First-principles data

TaGe in F-43m; DFT (PBEsol); N(E) within ~0.2 eV of E_F 0.834 states/eV per atom; mean carrier speed at the Fermi energy 3.770 10⁵ m/s
InNbS₃, freestanding sheet, biaxial strain ε_∥ = -0.75%; DFT (LDA) (remark: doubtful); N(E) within ~0.2 eV of E_F 0.373 states/eV per atom
AgIn in R3̄m, #166; PBEsol+SOC; N(E) within ~0.2 eV of E_F 0.373 states/eV per atom
MnRhNiSn in F4̄3m, #216, pressurized to 10 GPa; DFT (PBEsol); N(E) within ~0.2 eV of E_F 0.712 states/eV per atom; mean carrier speed at the Fermi energy 4.092 10⁵ m/s; spin polarisation near the Fermi level -31.42 %; maximum local spin moment 3.500 μB